Rb4RhO4 (space group I4/m) was studied in PBE0, where its PBE0 band gap equals 3.29 eV.
NaOH·3H2O (space group Cm) was studied in PBE0, where its PBE0 band gap equals 6.93 eV.
Within PBE0, tetragonal RbCrF3 perovskite (space group I4/mcm, No. 140) is found to have a PBE0 band gap of 4.71 eV.
lithium rubidium molybdate (space group P63, No. 173) was studied in PBE0, where its PBE0 band gap equals 6.84 eV.
CoAlBO4 (space group I-4) was studied in PBE0, where its PBE0 band gap equals 5.89 eV.
Within PBE0, B2 Li1 O3 (space group P-1, No. 2) is found to have a PBE0 band gap of 4.64 eV.
Within PBE0, stillwellite-type strontium borophosphate is found to have a PBE0 band gap of 8.18 eV.